- trigonal Al<sub>2</sub>InN<sub>3</sub> (P-3m1): DFT-PBEsol single-crystal elastic constant C33 530.5 GPa, single-crystal elastic constant C44 137.8 GPa, ν<sub>VRH</sub> 0.225, aggregate compressional wave velocity V<sub>P</sub> 8.498 km/s, transverse elastic wave velocity in the polycrystal 5.062 km/s, Debye temperature derived from elastic moduli 782.3 K
- rhombohedral Al<sub>4</sub>C<sub>3</sub>, +2.4% [0001] uniaxial strain: DFT-PBEsol single-crystal elastic constant C33 320.1 GPa, single-crystal elastic constant C44 99.85 GPa, elastic strain energy 6.841 meV per atom, uniaxial stress σ (positive in tension) 7.948 GPa, ν<sub>VRH</sub> 0.210, aggregate compressional wave velocity V<sub>P</sub> 10.14 km/s